DFT results

LDA predicts that a (11-20) slab of MAX-phase Hf2AlC (8.1 Å film) (remark: doubtful: it includes the strain energy of another functional's geometry) has a surface formation energy of 2.68 J m-2.

r2SCAN gives the (100) surface of SrCa2Ga2 (I4/mmm) (14.5 Å film) a surface formation energy of 0.55 J m-2.

SG4 predicts that the (110) surface of Mg2NbPd3 (P4/mmm) (4.1 Å film) (remark: doubtful: it includes the strain energy of another functional's geometry) has a surface formation energy of 1.74 J m-2.

HSE06 predicts that the (11-20) surface of CsHgTlCl6 (P312) (3.4 Å film) has a surface formation energy of 0.04 J m-2.

PET-OMat-S (machine-learned potential) predicts that the (010) surface of Sc2HfPd3Ge3 (Amm2) (5.8 Å film) has a surface formation energy of 1.55 J m-2.

optPBE-vdW predicts that a (101) slab of Y8Ti (I4/mmm) (8.8 Å film) (remark: doubtful: it includes the strain energy of another functional's geometry) has a surface formation energy of 1.08 J m-2.

PBEsol gives a (11-20) slab of SrPdAs (P63/mmc) (6.4 Å film) a surface formation energy of 1.10 J m-2.

r2SCAN predicts that the (001) surface of LaAuS2 (Pmma) (5.8 Å film) has a surface formation energy of 0.30 J m-2.

vdW-DF3-opt1 gives a (101) slab of Ti4Ru5Al (P4/mmm) (8.9 Å film) (remark: doubtful: it includes the strain energy of another functional's geometry) a surface formation energy of 3.21 J m-2.

MEAM (force field) predicts that the (001) surface of CrNi2 (I4/mmm) (5.3 Å film) has a surface formation energy of 1.79 J m-2.

r2SCAN gives the (010) surface of MgBe2Te3 (Cc) (6.3 Å film) a surface formation energy of 0.42 J m-2.

r2SCAN gives a (100) slab of ordered Cs0.2K0.8H (C2/m) (11.7 Å film) a surface formation energy of 0.32 J m-2.

r2SCAN predicts that a (110) slab of HfTiMnRh (P4mm) (8.7 Å film) (remark: doubtful) has a surface formation energy of 2.05 J m-2.

PBEsol predicts that a (010) slab of NbCoAl (Pnma) (7.7 Å film) has a surface formation energy of 2.33 J m-2.

PBEsol predicts that a (11-20) slab of KLaS2 (R-3m) (8.5 Å film) has a surface formation energy of 0.69 J m-2.

PBEsol predicts that a (010) slab of Mg2Pb2Se3Te (P1) (8.3 Å film) has a surface formation energy of 0.39 J m-2.

HSE06 predicts that a (001) slab of YNi4Sn6 (I-42m) (13.9 Å film) (remark: doubtful: it includes the strain energy of another functional's geometry) has a surface formation energy of 0.65 J m-2.

LDA gives the (001) surface of KNO2 (P21/c) (10.1 Å film) (remark: doubtful: it includes the strain energy of another functional's geometry) a surface formation energy of 0.18 J m-2.

HSE06 predicts that a (101) slab of ordered Ba2As0.5P0.5 (P4/mmm) (4.4 Å film) (remark: doubtful: it includes the strain energy of another functional's geometry) has a surface formation energy of 0.38 J m-2.

PET-OMAD-S (machine-learned potential) predicts that the (001) surface of Ta8Au (I4/mmm) (5.1 Å film) has a surface formation energy of 2.70 J m-2.

r2SCAN+D3(BJ) gives a (10-10) slab of Ag5Cu4 (P31m) (4.1 Å film) a surface formation energy of 1.57 J m-2.

r2SCAN+D3(BJ)-ATM gives the (001) surface of Mg2PdSn2 (I41/amd) (4.9 Å film) a surface formation energy of 0.92 J m-2.

HSE06 predicts that the (001) surface of Nb2Sn (I4/mmm) (9.1 Å film) (remark: doubtful: it includes the strain energy of another functional's geometry) has a surface formation energy of 3.27 J m-2.

HSE06 gives a (100) slab of LaCuS2 (Pnma) (21.5 Å film) a surface formation energy of 0.49 J m-2.

HSE06 predicts that a (010) slab of PtNi3 (C2/m) (5.2 Å film) (remark: doubtful: it includes the strain energy of another functional's geometry) has a surface formation energy of 1.88 J m-2.

SevenNet-0 (machine-learned potential) predicts that a (100) slab of Ti5In2Sn (I4/mmm) (10.3 Å film) has a surface formation energy of 1.34 J m-2.

SOGGA predicts that the (10-10) surface of Ti2Co3Si (P63/mmc) (4.1 Å film) (remark: doubtful: it includes the strain energy of another functional's geometry) has a surface formation energy of 3.03 J m-2.

LDA gives a (11-20) slab of CdBiSb (P3m1) (12.8 Å film) (remark: doubtful: it includes the strain energy of another functional's geometry) a surface formation energy of 0.56 J m-2.

SevenNet-l3i5 (machine-learned potential) gives a (10-10) slab of Nb2CoAl3 (P63/mmc) (4.4 Å film) a surface formation energy of 1.83 J m-2.

BEEF-vdW predicts that a (110) slab of RuRhCo (I4mm) (9.3 Å film) (remark: doubtful: it includes the strain energy of another functional's geometry) has a surface formation energy of 2.58 J m-2.

LAK gives the (010) surface of LaSbP2 (Cm) (7.9 Å film) (remark: doubtful: it includes the strain energy of another functional's geometry) a surface formation energy of 0.72 J m-2.

HSE06 gives a (110) slab of WRuGe2 (Fm-3m) (6.5 Å film) (remark: doubtful: it includes the strain energy of another functional's geometry) a surface formation energy of 1.21 J m-2.